{"formula": "Al/P co-substituted anatase TiO2 with 1 Al and 1 P on the Ti sublattice per 16 f.u.", "case": "most stable configuration found, cell and ions fully relaxed, P1 symmetry, ideal anatase axes (a ≤ b), single-domain response at fixed strain, T = 0 K", "xc": "r2SCAN+rVV10 with PBEsol's Born charges and ε∞", "remark": "this method missed its lab check; the cell is polar, so this may be a frozen ferroelectric's response", "static permittivity along a": 39.6}